Calculations on a free-standing (011) film of 8 cation layers cut from polar orthorhombic (Pca21) Hf0.5Zr0.5O2 (polar axis c, Hf and Zr in alternate planes, with 3 × (O replaced by NH) on each face per 37 Å² cell) with r²SCAN on r²SCAN+rVV10 geometries (remark: not checked against measurements; it may have no barrier to the lower form; sensitive to the arrangement of H; only metastable) yield a ΔE_vac (P+ surface minus P− surface) of -0.76 eV.
Calculations on a polar o-phase (Pca21) HfO₂ (111) film with 2 layers of metal ions and vacuum on both sides (polar axis ∥ c, H₂O adsorbed on both sides (4 per side per 45 Å² cell), the positive side losing 1 H⁺ per cell to the negative side) with PBEsol on r²SCAN+rVV10 geometries (remark: not checked against measurements; some molecules are loosely bound and turn easily; sensitive to the arrangement of H) yield a ΔE_vac (P+ surface minus P− surface) of 0.98 eV.
With LDA on r²SCAN+rVV10 geometries, we obtain for a polar o-phase (Pca21) ZrO₂ (101) film with 8 layers of metal ions and vacuum on both sides (polar along c, each face carrying 1 NH in place of 1 O per 37 Å²) (remark: not checked against measurements; it may have no barrier to the lower form; sensitive to the arrangement of H; only metastable) a ΔE_vac (P+ surface minus P− surface) of -2.09 eV.